Calculated properties

HfWN2 (#187) was studied in PW91, where its density of states within about 0.2 eV of the Fermi energy equals 0.329 states/eV per atom and its average electron speed at the Fermi level equals 2.802 10⁵ m/s.

Within rev-vdW-DF2, a two-dimensional crystal of ordered Sn0.5Ge0.5Se is found to have a lowest optical-branch frequency at the BZ center (negative for an imaginary mode) of 49.56 1/cm.

Within DFT-r2SCAN, InAl2GaO6 (R3) is found to have a calculated band gap E_g of 3.87 eV.

Within GFN1-xTB (tight binding), TiSi5N8 (I-4) is found to have an electron effective mass of 3.92 m0.

B2 AlRh (#221) was studied in CHGNet 0.3.0 (machine-learned potential), where its volume per atom equals 13.6 Å³ per atom.

Within DFT-r2SCAN, AlBN2 (#25) (under 4.5 GPa pressure) is found to have a hole effective mass m_h* harmonically averaged over directions of 1.214 m0.

Pt6TiSi2 (#174) ((0001) biaxial strain, ε = -3%) was studied in DFT-PBEsol, where its calculated band gap E_g equals 0.00 eV.

Hg2AsF (P-6m2) (-1.5% biaxial strain in the (0001) plane) was studied in DFT-PBE, where its strain perpendicular to the (0001) plane equals 0.678 %.

Within TPSS, β-quartz GeO2 (P6222) (remark: doubtful: it includes the strain energy of another functional's geometry) is found to have a ΔH_f of -1.47 eV atom⁻¹. When GeO2 (phase not stated) is measured, the formation enthalpy is -580 kJ/mol (298 K).

Within DFT-PBEsol, Cd2ZnS2Se (#119) is found to have a lattice parameter along the a axis of 4.047 Å, a lattice parameter c of 17.45 Å, a calculated density of 5.034 g/cm³ and a nearest-neighbor distance averaged over all atoms of 2.455 Å.

Within DFT-PBEsol, CuMn2AsSe4 (#8) ((001) biaxial strain, ε = +2%) is found to have a magnetic moment per atom of 0.00 μB/atom.

RuPdGeSi (#99) was studied in MACE-MPA-0 (machine-learned potential) (remark: without LO-TO splitting), where its highest-frequency Γ mode without LO–TO splitting equals 314 1/cm.

Within TPSS, potassium hexahydridoplatinate (#225) is found to have an electron effective mass of 0.61 m0.

Within DFT-PBEsol, Co3NiSi8 (#65) (+2% strain applied along the [010] axis) is found to have a maximum first-shell Co–neighbour separation r_max of 2.312 Å and an average transverse strain of -0.733 %.

Ni2InSb (#31) (+1.5% strain applied along the [010] axis) was studied in DFT-PBE, where its lattice parameter along the a axis equals 3.812 Å, its unit-cell parameter b equals 6.244 Å, its lattice parameter c equals 5.724 Å, its calculated density equals 8.629 g/cm³, its nearest-neighbor distance averaged over all atoms equals 2.585 Å and its minimum first-shell coordination distance d_min of Ni equals 2.524 Å.

Within MACE-MPA-0 (machine-learned potential), Hg2SbCl (#160) is found to have a ΔH_f of -0.21 eV atom⁻¹.

NbWCN (#25) was studied in rev-vdW-DF2, where its density of states within about 0.2 eV of the Fermi energy equals 0.116 states/eV per atom.

ordered Ta1.5Nb0.5S5 (#6) was studied in DFT-PBE, where its ΔH_f equals -0.63 eV atom⁻¹.

Nb2CoFeS2 (#6) (in the unit cell of Nb2CoAlS2) was studied in DFT-PBE, where its magnetic moment per atom equals 0.56 μB/atom.

siderite (FeCO3) (R-3c) (-0.8% biaxial strain in the (0001) plane) was studied in DFT (LDA), where its calculated band gap E_g equals 0.00 eV.

AgCr11O17 (#160) was studied in PBE+U, where its ΔH_f equals -2.05 eV atom⁻¹.

TiSn3S4Se4 (#12) (-2.4% strain applied along the [001] axis) was studied in DFT-r2SCAN, where its maximum first-shell S–neighbour separation r_max equals 2.606 Å and its average transverse strain equals 0.600 %.

Within revPBE, ordered Cd0.5Zn0.5S (#156) ((10-10) biaxial strain, ε = +2.4%) is found to have a hole effective mass m_h* harmonically averaged over directions of 0.524 m0, an energy difference ΔE with respect to the unstrained lattice of 7.569 meV per atom and an average in-plane stress (σ_xx + σ_yy)/2 (tensile > 0) of 2.085 GPa.

Within MACE-MPA-0 (machine-learned potential), ordered HfS0.5Se1.5 (#5) is found to have a volume per atom of 33.2 Å³ per atom.

delafossite PtCoO2 ((0001) plane strained biaxially by -2.25%, remaining dimensions unchanged) was studied in PET-MAD-S 1.6 (machine-learned potential), where its energy difference ΔE with respect to the unstrained lattice equals 18.70 meV per atom and its average in-plane stress (σ_xx + σ_yy)/2 (tensile > 0) equals -13.64 GPa.

Within DFT-PBE, ZrHfSi2 (P21/m) is found to have a density of states within about 0.2 eV of the Fermi energy of 0.235 states/eV per atom.

Within DFT-PBE, C40 vanadium disilicide is found to have a lattice parameter along the a axis of 4.567 Å, a lattice parameter c of 6.364 Å, a calculated density of 4.641 g/cm³, a nearest-neighbor distance averaged over all atoms of 2.490 Å, a minimum first-shell coordination distance d_min of V of 2.506 Å and a maximum first-shell V–neighbour separation r_max of 2.668 Å. In experiments on it, a = 4.57, c = 6.37 Å (C40) and the density is 4.62 g/cm³ (C40).

Al3In (Pm-3m) (+1.5% biaxial strain in the (111) plane, other dimensions held) was studied in DFT (LDA) (remark: doubtful), where its energy difference ΔE with respect to the unstrained lattice equals 3.686 meV per atom.

Within DFT-PBE, NbPt3S6Se2 (#10) (under 2 GPa pressure) (remark: doubtful) is found to have a density of states within about 0.4 eV of the Fermi energy of 0.362 states/eV per atom.

Within r2SCAN+rVV10, NbZr2O6 (I4/mmm) is found to have a density of states within about 0.2 eV of the Fermi energy of 0.517 states/eV per atom.

Within PBE+D3(BJ), β-Sb2Te3 (C2/m) is found to have a lattice parameter along the a axis of 15.15 Å, a unit-cell parameter b of 4.242 Å, a lattice parameter c of 9.629 Å, a calculated density of 6.745 g/cm³, a nearest-neighbor distance averaged over all atoms of 2.895 Å and a cell angle beta (conventional cell) of 94.65 deg. As measured, Sb2Te3 (R-3m) has a density of 6.57 g/cm³.

alpha-Hg3S2Cl2 (under 2 GPa pressure) was studied in PBE+D3(BJ) (remark: without LO-TO splitting), where its highest-frequency Γ mode without LO–TO splitting equals 301 1/cm.